Simulation summary

ML α-In2Se3, at -4% biaxial strain, uniform polarization reversal at fixed lattice, starting with the fourfold metal below and sixfold above, s is the path length over all atoms | r2SCAN+rVV10 (remark: not checked against measurements) | electrostatic potential difference Δφ at reaction coordinate s = 0.39 Å, vacuum above minus below -1.38 V | electrostatic potential difference Δφ at reaction coordinate s = 0.9 Å, vacuum above minus below -1.24 V | electrostatic potential difference Δφ at reaction coordinate s = 1.31 Å, vacuum above minus below -1.02 V | electrostatic potential difference Δφ at reaction coordinate s = 1.72 Å, vacuum above minus below -0.69 V | electrostatic potential difference Δφ at reaction coordinate s = 2.18 Å, vacuum above minus below -0.27 V | electrostatic potential difference Δφ at reaction coordinate s = 2.59 Å, vacuum above minus below 0.05 V